Calculated properties

| Formula | Case | Theory | Result |
|---|---|---|---|
| second transition state in the aqueous cleavage of the Si-Si bond of SiH-Si under the dimer of a nine-atom cage cut from Si(100) and capped with H (a cluster model of silicon) by HF2⁻ | 3 further explicit waters, etchant at 1 mol/L, associative path; at this point: Si-Si breaks and H transfer | ωB97M-V/SMD//B3LYP-D4 | Wiberg bond index of the Si–Si bond to the leaving group 0.30; intrinsic atomic orbital partial charge on the central silicon atom 0.60 e; partial charge on the leaving silicon from intrinsic atomic orbital analysis -0.23 e |
| first intermediate in the aqueous cleavage of the Si-Si bond of SiHF-Si on an edge of a ten-atom cage cut from silicon and capped with H, as on a (100) face (a cluster model of silicon) by NH2O⁻ | 3 further explicit waters, etchant at 1 mol/L, associative path; at this point: adduct | ωB97M-V/SMD//B3LYP-D4 | Wiberg bond index of the Si–Si bond to the leaving group 0.91; intrinsic atomic orbital partial charge on the central silicon atom 0.82 e; partial charge on the leaving silicon from intrinsic atomic orbital analysis -0.01 e; Si–O Wiberg index for the newly created bond 0.47 |
| the second intermediate in the aqueous cleavage of the Si-Si bond of SiF3-SiH(SiH3)2 (a cluster model of silicon) by F⁻ | 3 further explicit waters, etchant at 1 mol/L, associative path; at this point: adduct | ωB97M-V/SMD//B3LYP-D4 | Wiberg bond index of the Si–Si bond to the leaving group 0.78; intrinsic atomic orbital partial charge on the central silicon atom 1.72 e; partial charge on the leaving silicon from intrinsic atomic orbital analysis -0.12 e; Si–O Wiberg index for the newly created bond 0.34 |
| intermediate in the aqueous cleavage of the Si-Si bond of SiH3-SiH3 (a cluster model of silicon) by HF | 6 further explicit waters, etchant at 1 mol/L, associative path; at this point: adduct | ωB97M-V/SMD//B3LYP-D4 | Wiberg bond index of the Si–Si bond to the leaving group 0.98; intrinsic atomic orbital partial charge on the central silicon atom 0.58 e; partial charge on the leaving silicon from intrinsic atomic orbital analysis 0.33 e; Si–F Wiberg index for the newly created bond 0.28 |